Computed values

vdW-DF-cx gives ScAgO2 in P6_3/mmc (under biaxial strain of +1% in the (0001) plane) a volume of 13.9 Å³ per atom.
TM gives YAu2Ge2 in I4/mmm (external pressure of 6 GPa) a volume of 18.4 Å³ per atom.